Simulation summary

At the r²SCAN+rVV10 level, La6Sb2AsSe3 (C2/m) shows a shear modulus of 37.7 GPa, a Young's modulus of 95.3 GPa, a Poisson ratio of 0.26, a density of 6.29 g/cm³, a hydrostatic bulk modulus of 67.4 GPa and a universal anisotropy index of 1.7.